DFT results

tetragonal P42/nmc phase of HfO₂ with La (12.5% of cation sites) and Ge (6.25% of cation sites), charge-balanced by vacancies on 3.12% of the O sublattice, 0 GPa, Hf₂₆La₄Ge₂O₆₂ quasirandom supercell, single configuration
functional: r2SCAN+rVV10
remark: not checked against measurements; the tetragonal cell is distorted, and is tetragonal only on average
VRH bulk modulus: 202 GPa
shear modulus (Voigt–Reuss–Hill average): 74 GPa

Pca2_1 ZrO₂:Y with 6.25% Y on the cation sublattice and 1.56% compensating plus 1.56% uncompensated V_O on the O sublattice, 0 GPa, Zr₃₀Y₂O₆₂ quasirandom supercell, single configuration
functional: HSE06
remark: not checked against measurements
VRH bulk modulus: 201 GPa
shear modulus (Voigt–Reuss–Hill average): 97 GPa

silicon-doped HfO₂ in the polar Pca2_1 phase, Si on 3.12% of cation sites, 0 GPa, Hf₃₁SiO₆₄ quasirandom supercell, single configuration
functional: r2SCAN+rVV10
remark: not checked against measurements
VRH bulk modulus: 205 GPa
shear modulus (Voigt–Reuss–Hill average): 107 GPa

polar orthorhombic (Pca21) ZrO2 with La on 6.25% of the cation sites and Nb on 6.25% of the cation sites, stress-free, one quasi-random Zr28La2Nb2O64 cell
functional: HSE06
remark: not checked against measurements
VRH bulk modulus: 186 GPa
shear modulus (Voigt–Reuss–Hill average): 97 GPa

tetragonal (P42/nmc) ZrO2 with Y on 12.5% of the cation sites and compensating vacancies on 3.12% of the O sites, stress-free, one quasi-random Zr28Y4O62 cell
functional: r2SCAN+rVV10
remark: not checked against measurements
VRH bulk modulus: 188 GPa
shear modulus (Voigt–Reuss–Hill average): 69 GPa

tetragonal (P42/nmc) Hf0.5Zr0.5O2 with Dy on 6.25% of the cation sites and compensating vacancies on 1.56% of the O sites, stress-free, one quasi-random Hf15Zr15Dy2O63 cell
functional: r2SCAN+rVV10
remark: not checked against measurements
VRH bulk modulus: 199 GPa
shear modulus (Voigt–Reuss–Hill average): 71 GPa

polar Pca2₁ phase of Hf₀.₅Zr₀.₅O₂ with 3.12 cat.% Sc and 3.12 cat.% P, 0 GPa, Hf₁₅Zr₁₅ScPO₆₄ quasirandom supercell, single configuration
functional: r2SCAN+rVV10
remark: not checked against measurements
VRH bulk modulus: 205 GPa
shear modulus (Voigt–Reuss–Hill average): 103 GPa

Pca2₁ ZrO₂ with 3.12% Zn on cation sites, compensated by vacancies on 1.56% of O sites, 0 GPa, Zr₃₁ZnO₆₃ quasirandom supercell, single configuration
functional: PBEsol
remark: not checked against measurements
VRH bulk modulus: 198 GPa
shear modulus (Voigt–Reuss–Hill average): 95 GPa

Bi-doped monoclinic Hf₀.₅Zr₀.₅O₂ (P21/c) with Bi on 12.5% of cation sites and charge-compensating vacancies on 3.12% of O sites, 0 GPa, Hf₁₄Zr₁₄Bi₄O₆₂ quasirandom supercell, single configuration
functional: r2SCAN+rVV10
remark: not checked against measurements
VRH bulk modulus: 175 GPa
shear modulus (Voigt–Reuss–Hill average): 79 GPa

polar Pca2₁ phase of Hf₀.₅Zr₀.₅O₂ with 3.12 cat.% Ga and 3.12 cat.% Ta, 0 GPa, Hf₁₅Zr₁₅GaTaO₆₄ quasirandom supercell, single configuration
functional: PBEsol
remark: not checked against measurements
VRH bulk modulus: 205 GPa
shear modulus (Voigt–Reuss–Hill average): 104 GPa

Y/F co-substituted polar orthorhombic Hf₀.₅Zr₀.₅O₂, Y at 6.25% of the cation sublattice and F at 3.12% of the anion sublattice, 0 GPa, Hf₁₅Zr₁₅Y₂O₆₂F₂ quasirandom supercell, single configuration
functional: r2SCAN
remark: not checked against measurements
VRH bulk modulus: 208 GPa
shear modulus (Voigt–Reuss–Hill average): 107 GPa

Pca2₁ HfO₂ with 12.5% Sm on cation sites, compensated by vacancies on 3.12% of O sites, 0 GPa, Hf₂₈Sm₄O₆₂ quasirandom supercell, single configuration
functional: PBEsol
remark: not checked against measurements
VRH bulk modulus: 198 GPa
shear modulus (Voigt–Reuss–Hill average): 85 GPa